An O atom (bonded to 1 In and 2 Ga at 1.86 to 2.19 Å) in amorphous InGaZnO4 of low density (5.53 g/cm³) (defect-free, quenched sample 3) was studied in HSE06 on r2SCAN geometries (remark: such values missed their lab check; a learned potential made the glass), where its C_Q(¹⁷O) equals 5.47 MHz.
solid Mo4F20 (molecular crystal, space group C2/m, 1 formula unit per primitive cell) was studied in r2SCAN-D4//rev-vdW-DF2 (remark: the same calculation in rev-vdW-DF2 missed its lab check on differences between like compounds; melting and decomposition are ignored; the crystal's vibrations may need more k-points; a very soft mode may overstate the entropy and pressure), where its log10 of the vapor pressure in Pa at -75 °C equals -9.1, its log10 of the vapor pressure in Pa at -25 °C equals -3.3, its log10 of the vapor pressure in Pa at 25 °C equals 0.5 and its equilibrium sublimation temperature at p = 1 Torr equals 326 K.
filled Re3B-type V$_3$PN was studied in r²SCAN (remark: not checked against measurements), where its areal ballistic conductance for transport normal to the (001) plane equals 0.703 ×10¹⁵ S/m², its areal ballistic conductance for transport normal to the (100) plane equals 0.717 ×10¹⁵ S/m², its areal ballistic conductance for transport normal to the (010) plane equals 0.512 ×10¹⁵ S/m², its areal ballistic conductance for transport normal to the (110) plane equals 0.694 ×10¹⁵ S/m², its areal ballistic conductance for transport normal to the (101) plane equals 0.724 ×10¹⁵ S/m² and its areal ballistic conductance for transport normal to the (011) plane equals 0.645 ×10¹⁵ S/m².
Within r2SCAN ΔSCF on r2SCAN+rVV10 geometries, a surface O atom (bonded to Zr, and to Hf of the adsorbate; accepting an H bond from O; 0.4 Å above the adsorbate-free surface's top heavy atom) beside the adsorbed product of the step O-H* + Hf(NEtMe)4 → O-Hf(NEtMe)3* + HNEtMe on hydroxylated monoclinic ZrO2(-111), with 4.5 bridging OH per nm² (coverage 0.75 per nm²) (remark: its lab check passed, but had no case like this; the product may have lower forms) is found to have an O 1s BE (vs. E$_{vac}$ of the adsorbate-free surface, one-point calibration to experiment) of 534.41 eV, an O 1s core-level shift with respect to the substrate line of -0.25 eV, an initial-state contribution to the substrate-referenced oxygen 1s binding-energy shift of -0.28 eV and an O 1s final-state shift vs. the substrate line of 0.03 eV.